When the reaction AlH3Cl* → AlH2Cl* + H* on W(110) is calculated with r2SCAN+rVV10//rev-vdW-DF2 (remark: this method puts whole depositions too far uphill), the reaction energy at infinite separation of the adsorbed species is -0.30 eV.
When the surface reaction CHCCHCCCH(ads) + O(ads) → CHCCCHCC(ads) + OH(ads) on Ru(10-11) is calculated with r2SCAN+rVV10//rev-vdW-DF2 (remark: not checked against measurements), the reaction energy at infinite separation of the adsorbed species is 0.46 eV.
When the reaction [C6H13S]* + HfCl4 → Cl* + [C6H13S]HfCl3 at a full inhibitor layer of hexanethiol (bound by HexSH + OH* → C6H13S* + H2O; 4.2 per nm²), less one molecule per cell, on amorphous HfO2 with 6.7×10¹⁴ OH/cm² (1.19 nm² cell) is calculated with rev-vdW-DF2//r2SCAN+rVV10 (remark: not checked against measurements; one patch of a glass that a learned potential made; the separated products may be too high), the ΔE_rxn (separated reactants → separated products) is 0.36 eV.
We ran rev-vdW-DF2//r2SCAN+rVV10 on the etch step (*Si)SiF3 + F2(g) → *SiF + SiF4(g) (F2 breaking the last Si-Si back bond; once the site has reacted with 2 F2) on F-terminated Si(111) with one F per top-layer Si atom (1.15 nm² cell) (remark: not checked against measurements; an adsorbed atom starts beneath the surface; other bonds change too; the product probably lies well above its usual form) and found that its ΔE_rxn (separated reactants → separated products) is -6.76 eV.
When Mo(NH)F4* → Mo(HF)NF3* on the Mo/N-terminated β-Mo2N(001) surface is calculated with rev-vdW-DF2 (remark: this method puts whole depositions too far uphill), the reaction energy at infinite separation of the adsorbed species is 1.11 eV.
When CH2CCHCCH* dissociation into CH2CCH* and CHC* on Mo(111) is calculated with rev-vdW-DF2 (remark: not checked against measurements), the reaction energy at infinite separation of the adsorbed species is -0.95 eV.
We ran r2SCAN+rVV10//rev-vdW-DF2 on Hf(NH)_ads → Hf_ads + NH_ads on Hf/N-terminated HfN(100) (remark: this method puts whole depositions too far uphill; the program warned about an electronic state) and found that its reaction energy at infinite separation of the adsorbed species is 1.96 eV.
When the reaction NbF5* + SiH3* → NbF4* + SiH3F* on the Si-terminated NbSi2(10-12) surface is calculated with rev-vdW-DF2 (remark: this method puts whole depositions too far uphill), the reaction energy at infinite separation of the adsorbed species is -0.64 eV.
We ran RPBE//rev-vdW-DF2 on the decomposition of surface-bound CH3C(C)CH to surface-bound CH3CC and CH on silicon-terminated TaSi2(10-12) (remark: not checked against measurements) and found that its reaction energy at infinite separation of the adsorbed species is 0.35 eV.
We ran PBE0-D3(BJ) on r2SCAN+rVV10 geometries on the reaction Al-O + HF → Al-F + H-O of one molecule with one Al-O bond in amorphous HfAl2O5 (at one 1.84 Å bond picked as typical, with the attacked Al bonded to 6 O, and the leaving O to 3 Al at angles of 98° and 105° to the bond) (remark: the same calculation in r2SCAN+rVV10 missed its lab check on reaction energies; a learned potential made the glass; other bonds change too; the search is unsure in glasses with a metal; the molecule splits at another bond first; the attacked bond doesn't fully break) and found that its E(product) − E(empty glass) − E(free molecule) is -0.12 eV.
When the reaction RuH* → Ru* + H* on Ru/Si-terminated CsCl-type RuSi(110) is calculated with optB88-vdW//rev-vdW-DF2 (remark: this method puts whole depositions too far uphill), the reaction energy at infinite separation of the adsorbed species is 0.24 eV.
When the reaction AlCl2I* → AlCl2* + I* on Al-terminated γ-TiAl(110) is calculated with optB88-vdW//rev-vdW-DF2 (remark: this method puts whole depositions too far uphill), the reaction energy at infinite separation of the adsorbed species is 0.04 eV.
When the decomposition of SiHI* into SiI* and H* over Ni/Si-terminated NiSi(010) (lattice constants ordered b < a < c) is calculated with optB88-vdW//rev-vdW-DF2 (remark: not checked against measurements), the reaction energy at infinite separation of the adsorbed species is -0.24 eV.
When the reaction AlH2(N(CH3)3)* → AlH(N(CH3)3)* + H* on Al/Sc-terminated Al3Sc(111) is calculated with rev-vdW-DF2 (remark: this method puts whole depositions too far uphill), the reaction energy at infinite separation of the adsorbed species is -0.03 eV.
When SiIN(CH3)2(ads) → SiN(CH3)2(ads) + I(ads) on Si-terminated Mo3Si(110) is calculated with RPBE//rev-vdW-DF2 (remark: not checked against measurements), the reaction energy at infinite separation of the adsorbed species is 0.08 eV.
When the reaction P(CH3)3* → P(CH3)2* + CH3* on Al-terminated θ-CuAl2(001) is calculated with rev-vdW-DF2 (remark: not checked against measurements), the reaction energy at infinite separation of the adsorbed species is -0.20 eV.
When the reaction CH3O* → HCHO* + H* on Si-terminated ZrSi2(021) (axes c < a < b) is calculated with r2SCAN+rVV10//rev-vdW-DF2 (remark: not checked against measurements), the reaction energy at infinite separation of the adsorbed species is 0.40 eV.
When the reaction O-H* + Mo(NtBu)2(NMe2)2 → O-Mo(NtBu)2(NMe2)* + HNMe2 (Mo(NtBu)2(NMe2)2 = bis(tert-butylimido)bis(dimethylamido)molybdenum) at a full inhibitor layer of butylphosphonic acid (bound by BuPO3H2 + OH* → PC4H10O3* + H2O; 3.4 per nm²), less one molecule per cell, on amorphous SiO2 with 4.1×10¹⁴ OH/cm² (1.45 nm² cell) is calculated with r2SCAN+rVV10 (remark: not checked against measurements; one patch of a glass that a learned potential made; the slab has a lower form), the reaction energy from the separated reactants to the adsorbed products is -0.29 eV and the ΔE_rxn (separated reactants → separated products) is 0.92 eV.
When the reaction SiH2* → Si* + H2(g) (elimination from an adsorbed fragment; the group's H leaves with one of its own H atoms) bridging neighbouring atoms of two dimers in one row (Ge and Ge) on otherwise H-covered Ge(001)-2×1 (2.56 nm² cell) is calculated with ωB97M-V//r2SCAN+rVV10 (remark: not checked against measurements), the energy change of reaction, final state = separated products is 1.38 eV, the ΔEr to the adsorbed product state, prior to desorption is 1.35 eV and the energy required to desorb the gaseous product is 0.03 eV.
When the surface reaction CH2NH* → CHNH* + H* on the Si-terminated PtSi(011) surface (axes b < a < c) is calculated with optB88-vdW//rev-vdW-DF2 (remark: not checked against measurements), the reaction energy at infinite separation of the adsorbed species is 0.44 eV.
We ran optB88-vdW//rev-vdW-DF2 on the reaction CH2CN* → CHCN* + H* on N/Ti-terminated TiN(100) (remark: not checked against measurements) and found that its reaction energy at infinite separation of the adsorbed species is 1.18 eV.
We ran r2SCAN+rVV10 on the etch step HF(g) → F (on 3 Y) + H (on 1 O) (HF splitting its H-F bond, starting over Y and O) on fluorine-modified bixbyite Y2O3(111) with bridging fluorine at an areal density of 3.1 atoms/nm² (1.94 nm² cell) (remark: not checked against measurements) and found that its energy of the product state with respect to the non-interacting reactants is -2.39 eV.
We ran RPBE//rev-vdW-DF2 on the reaction CO* → C* + O* on Rh(111) precovered with 9.9 CO per nm² (1.01 nm² cell) (remark: not checked against measurements) and found that its reaction energy at infinite separation of the adsorbed species is 1.87 eV.
When the reaction Zr(NMe2)4 → Zr(NMe2)3* + NMe2* (Zr(NMe2)4 = tetrakis(dimethylamido)zirconium) at a full inhibitor layer of acetylacetone (enol) (bound by Hacac → C5H7O2* + ½ H2; 2.7 per nm²) on pristine Cu(111) (1.48 nm² cell) is calculated with r2SCAN+rVV10 (remark: not checked against measurements; a product has no bond to the surface, and might desorb; includes a rearrangement of the surface; the inhibitors move aside, over an unknown barrier), the reaction energy from the separated reactants to the adsorbed products is -1.52 eV.